Calculated properties

| Formula | Symmetry | System | Functional | Volume [Å³ per atom] |
|---|---|---|---|---|
| WCo3PtNi3 | P-4m2 | -2% uniaxial strain parallel to [110] | DFT-r2SCAN | 11.7 |